{"compound": "CuOTi3", "space_group": "Cmcm, no. 63", "method": "DFT (r2SCAN)", "unscreened plasma energy ħω_pl [eV]": 2.9, "root-mean-square Fermi velocity [×10⁶ m/s]": 0.23, "logarithmic average phonon frequency ω_log [meV]": 17, "Allen–Dynes root-mean-square phonon frequency ω2 [meV]": 24, "electron-phonon coupling constant λ times mean square phonon energy [meV²]": 330, "median phonon energy weighted by α²F(ω)/ω [meV]": 20}
{"compound": "InLa2Ni2", "space_group": "P4/mbm, no. 127", "method": "DFT (r2SCAN)", "plasma frequency along the a axis [eV]": 3.4, "plasma energy along the c axis [eV]": 4.1}
{"compound": "GaRu4ScZr2", "space_group": "R-3m, no. 166", "method": "DFT (r2SCAN)", "unscreened plasma energy ħω_pl [eV]": 4.1, "root-mean-square Fermi velocity [×10⁶ m/s]": 0.47, "electronic density of states N(EF) for both spin directions [per eV per atom]": 0.46, "total e–ph coupling constant": 0.23, "electron–phonon transport coupling constant λtr": 0.22, "energy below which phonons contribute 50% of the transport coupling constant λtr [meV]": 18}
{"compound": "InLaPt", "space_group": "P-62m, no. 189", "method": "PBEsol with spin–orbit coupling", "plasma frequency along the a axis [eV]": 2.5, "plasma energy along the c axis [eV]": 3.6}
{"compound": "Sr3In5", "space_group": "Cmcm", "method": "DFT (r2SCAN)", "unscreened plasma energy ħω_pl [eV]": 2.6, "root-mean-square Fermi velocity [×10⁶ m/s]": 0.52, "electronic density of states N(EF) for both spin directions [per eV per atom]": 0.29, "total e–ph coupling constant": 0.23, "electron–phonon transport coupling constant λtr": 0.24, "energy below which phonons contribute 50% of the transport coupling constant λtr [meV]": 11}
{"compound": "CuPt2Sr2", "space_group": "Immm, no. 71", "method": "DFT (r2SCAN)", "plasma frequency along the a axis [eV]": 4.1, "plasma frequency along the b axis [eV]": 5.0, "plasma energy along the c axis [eV]": 3.2}
{"compound": "Al4C6Zr3", "space_group": "R-3m, no. 166", "method": "DFT (r2SCAN)", "unscreened plasma energy ħω_pl [eV]": 2.5, "root-mean-square Fermi velocity [×10⁶ m/s]": 0.45, "logarithmic average phonon frequency ω_log [meV]": 39, "Allen–Dynes root-mean-square phonon frequency ω2 [meV]": 52, "electron-phonon coupling constant λ times mean square phonon energy [meV²]": 600, "median phonon energy weighted by α²F(ω)/ω [meV]": 51}
{"compound": "BaLa2Te3", "space_group": "P-3m1, no. 164", "method": "DFT (r2SCAN)", "unscreened plasma energy ħω_pl [eV]": 2.7, "root-mean-square Fermi velocity [×10⁶ m/s]": 0.45, "electronic density of states N(EF) for both spin directions [per eV per atom]": 0.51, "total e–ph coupling constant": 0.31, "electron–phonon transport coupling constant λtr": 0.36, "energy below which phonons contribute 50% of the transport coupling constant λtr [meV]": 9.3}